DFT (PBE) predicts that Cs2Ni2Cl3I3 in Cm (spins alternating (001) planes) has a volume per atom of 35 Å^3/atom.

non-SCC DFTB (tight binding) gives silicon dicarbide in No. 164 (biaxially strained by +1% in the (0001) plane) a volume per atom of 9 Å^3/atom.

DFT (PBEsol) gives LaCaAlTiO6 in No. 216 an εs of 91.

DFT-LDA predicts that Ga4P2AsSb in Cm has a volume per atom of 22 Å^3/atom.